| formula | symmetry | system | theory | remark | result |
|---|---|---|---|---|---|
| BeAl2Te3Se | P1 | +1.5% uniaxial strain along [100] | hybrid DFT (HSE06) | - | calculated band gap 2.5 eV |
| Zn5Cu4 | I4/mmm | at 4 GPa | DFT (PBEsol) | - | lowest optical phonon at the zone centre (negative if imaginary) 108.5 cm⁻¹ |
| LiZrIrSn intermetallic | F-43m, #216 | - | PET-OMat-S (machine-learned potential) | - | formation energy -0.8 eV per atom |
| Ta3W4Ru intermetallic | Pmm2, #25 | - | DFT (PBEsol) | - | lowest optical phonon at the zone centre (negative if imaginary) 91.62 cm⁻¹; electron-phonon coupling constant λ 0.575; electrons' mean free path at 300 K 3.194 nm |
| Y2Si3N6 | C2/m, #12 | - | PET-OMat-S (machine-learned potential) | - | formation energy -1.1 eV per atom |
| silver tantalum chloride (AgTaCl6) | R-3, #148 | - | PET-OMAD-S+D3(BJ) (machine-learned potential) | - | elastic constant C44 14.11 GPa; Poisson's ratio (Hill average) 0.289; longitudinal speed of sound in a polycrystal 3.188 km/s; transverse speed of sound in a polycrystal 1.736 km/s; elastic Debye temperature 203.9 K |
| tin scandium telluride (SnSc2Te4) | R-3m, #166 | - | hybrid DFT (HSE06) | - | calculated band gap 0.8 eV |
| barium lanthanum ruthenium oxide (Ba2LaRuO6) | R-3, #148 | +1.5% (0001) biaxial strain, out-of-plane dimension fixed | GW (G0W0@r²SCAN) | not the ground state | calculated band gap 1.9 eV |